* AuCoSn (I4/mmm, #139): MACE-MPA-0 (machine-learned potential) volume 17.6 Å^3/atom
* Cs3KAg2Sb2 (Pm): PET-OMat-S+D3(BJ) (machine-learned potential) volume 39.2 Å^3/atom
* NY2 (R-3m, #166): MACE-MPA-0 (machine-learned potential) volume 20.9 Å^3/atom
* Cu2HfZn (P4/mmm, #123): HSE volume 15.5 Å^3/atom